{"compound": "Sc₃Se₂", "space_group": "R3̄m, #166", "method": "r2SCAN", "mean Bader charge (Sc) [e]": 1.03, "mean Bader charge (Se) [e]": -1.55}
{"compound": "Zr₂Ni₃", "space_group": "Fdd2, #43", "method": "r2SCAN", "mean Bader charge (Zr) [e]": 1.45, "mean Bader charge (Ni) [e]": -0.97}
{"compound": "CoFeCm₂O₆", "space_group": "P2₁/c, #14", "method": "r2SCAN+U", "mean Bader charge (Co) [e]": 1.53, "mean Bader charge (Fe) [e]": 1.88, "mean Bader charge (Cm) [e]": 2.13, "mean Bader charge (O) [e]": -1.28}
{"compound": "Ba2RhPtZn6", "space_group": "Fm-3m", "method": "r2SCAN", "mean Bader charge (Ba) [e]": 1.29, "mean Bader charge (Rh) [e]": -1.12, "mean Bader charge (Pt) [e]": -1.46, "mean Bader charge (Zn) [e]": 0.00}
{"compound": "LiAmCl₄", "space_group": "I4₁/a, #88", "method": "r2SCAN", "mean Bader charge (Li) [e]": 0.91, "mean Bader charge (Am) [e]": 2.06, "mean Bader charge (Cl) [e]": -0.74}
{"compound": "Sr₂Mg₃Ag₂", "space_group": "C2/m, #12", "method": "r2SCAN", "mean Bader charge (Sr) [e]": 1.26, "mean Bader charge (Mg) [e]": 0.85, "mean Bader charge (Ag) [e]": -2.52}
{"compound": "BaPt₂BiAs", "space_group": "P2₁/m, #11", "method": "r2SCAN", "mean Bader charge (Ba) [e]": 1.36, "mean Bader charge (Pt) [e]": -0.76, "mean Bader charge (Bi) [e]": 0.28, "mean Bader charge (As) [e]": -0.11}
{"compound": "Ca₂Zn₁₅Ga₂", "space_group": "R3̄m, #166", "method": "r2SCAN", "mean Bader charge (Ca) [e]": 1.35, "mean Bader charge (Zn) [e]": -0.15, "mean Bader charge (Ga) [e]": -0.22}